Simulation summary

[r²SCAN] Hf2Ir2Co2InGa in P-4m2, tetragonal: formation enthalpy = -0.66 eV/atom
[HSE] NbRu6Si5 in Cmmm, orthorhombic: theoretical E_gap = 0.00 eV
[r²SCAN] MnRh5Cu2 in I4/mmm, tetragonal: density of states N(E) averaged over approximately EF ± 0.2 eV = 1.101 states/eV per atom, degree of spin polarisation around EF = 39.67 %, maximum local spin moment = 3.706 μB
[GGA-PBEsol] PtCo5 in P-62m, hexagonal (remark: doubtful): E_MCA (positive: easy axis, negative: easy plane) = 0.037 meV per atom, MAE per unit volume (positive for easy-axis anisotropy) = 0.526 MJ/m³
[mBEEF] Ti2ZrMoS8 in P2/m, monoclinic, with the lattice vectors of Ti2ZrMoSe8: total magnetic moment per atom = 0.17 μB/atom
[AM05] TiGeO4 in I-4m2, tetragonal: theoretical smallest direct gap = 2.590 eV
[DFT-LDA] PtNiAl2 in Fm-3m, cubic (remark: without LO-TO splitting): highest phonon wavenumber at q = 0 (without LO–TO splitting) = 339 cm⁻¹
[PBE+U] CuCoVO4 in Cmcm, orthorhombic: volume per atom = 11.4 Å³ per atom